Computed values

tetragonal GdIr2Ga2 in I4/mmm by AM05+U -> calculated energy gap 0.00 eV
Sn3Se2I2 in C2/m, on the lattice of Sn3S2I2 by SCAN+rVV10 -> calculated energy gap 0.61 eV
tetragonal Nb2MoRu4Cu in P4/mmm by MACE-MPA-0 (machine-learned potential) (remark: doubtful: it relaxed to a cell whose proportions differ from the given one's by over 8%) -> atomic volume 15.0 Å³/atom
trigonal YSc2In3N6 in P-3m1 by r2SCAN meta-GGA (remark: without LO-TO splitting) -> ω_max(Γ) 629 cm⁻¹
In3PTe2 in I4/mmm by r2SCAN meta-GGA (remark: doubtful: it relaxed to a cell whose proportions differ from the given one's by over 8%) -> bulk modulus B 38 GPa
orthorhombic TiNiSi2 in Pmn21 by optB86b-vdW -> calculated energy gap 0.00 eV
cubic Zn6GeO8 in Fm-3m by DFT (PBEsol) (remark: doubtful) -> average electronic part of the relative permittivity 4.764, orientationally averaged refractive index in the long-wavelength limit 2.183
monoclinic MgGa2S2Te2 in C2 by DFT-LDA -> formation energy from the elements -0.71 eV per atom
Mg2ZnCdTe4 in Pm, -2.4% biaxial strain in the (001) plane by SevenNet-l3i5 (machine-learned potential) -> atomic volume 33.0 Å³/atom
tetragonal Au3AgZn2 in P4/mmm, lattice fixed to that of Au3AgCu2 by r2SCAN meta-GGA (remark: without LO-TO splitting) -> ω_max(Γ) 184 cm⁻¹
monoclinic Mg2Nb2S7 in C2/m by HSE06 hybrid DFT -> calculated direct band gap 1.535 eV
cubic ordered Mg0.25Zn0.75O in P-43m by rigid-ion Morse (force field) -> ΔH_mix relative to ZnO (F-43m) and MgO (F-43m) -0.140 meV atom⁻¹
triclinic Ag2HgBr2I2 in P1 by DFT (PBEsol) (remark: doubtful) -> average electronic part of the relative permittivity 5.502, orientationally averaged refractive index in the long-wavelength limit 2.345
tetragonal Ti6Ru2CoNiCu2 in I4mm by PET-OMat-S (machine-learned potential) -> atomic volume 14.2 Å³/atom
CsRbLi2Zn2O4 in C222 by SevenNet-l3i5+D3(BJ) (machine-learned potential) -> θD from the mean sound velocity 317.5 K
calcite (CaCO3) by r2SCAN meta-GGA -> calculated energy gap 5.73 eV
Hf2Pt2S2Te5Se in Cm by HSE06 hybrid DFT (remark: doubtful: it relaxed to a cell whose proportions differ from the given one's by over 8%) -> formation energy from the elements -0.76 eV per atom
V4GaC2P in P-6m2 by optB88-vdW -> density of states within about 0.2 eV of the Fermi energy 0.558 states/eV per atom
rhombohedral Cd2Hg5Te7 in R3m by rMS-RPBEl (remark: doubtful: it includes the strain energy of another functional's geometry) -> formation energy from the elements -0.28 eV per atom
tetragonal Ta2Ni4Al3Ge3 in I4/mmm by r2SCAN meta-GGA -> atomic volume 13.4 Å³/atom
tetragonal TiAuGa2 in P4/mmm by DFT (PBEsol) -> density of states within about 0.2 eV of the Fermi energy 0.467 states/eV per atom, avg. Fermi velocity vF 5.009 10⁵ m/s, G_Hill 53.66 GPa, isotropic Young's modulus in the Voigt–Reuss–Hill (VRH) scheme 142.0 GPa, C11 191.9 GPa, C12 113.3 GPa
ScGaAlN3 in I4mm, +4.5% biaxial strain in the (110) plane, other dimensions held by DFT (PBEsol) -> total energy per atom referenced to zero strain 53.92 meV atom⁻¹, average in-plane stress (σxx + σyy)/2 (tensile > 0) 17.22 GPa
rhombohedral BaB2HfO6 in R-3, -1% uniaxial strain parallel to [11-20] by DFT (PBEsol) -> lowest q = 0 optical phonon frequency ν_opt (minus sign if imaginary) 72.66 cm⁻¹
BaSr2CaTe4 in P2/m, -0.5% biaxial strain in the (100) plane by r2SCAN meta-GGA -> static dielectric constant 11.8